formula	symmetry	system	theory	remark	result
wurtzite AlN alloyed with Mg and Ge at 8.33% and 8.33% of the cation sites, respectively	-	stress-free, one quasi-random Al40Mg4Ge4N48 cell	r2SCAN+rVV10	-	density 3.493 g/cm³; effective polar phonon frequency (perpendicular to c) 654 cm-1; effective polar phonon frequency (along c) 603 cm-1
cubic Al1 Ir1	Pm3̄m	randomly located hydrogen interstitial defects (H_i), 6.1 per 100 lattice sites	PBEsol	a cell changed shape, which a film might not allow; not fully relaxed	density 13.3 g/cm³; volume change from the perfect crystal with as many sites (uncertain by 0.5 points or more) 2.2 %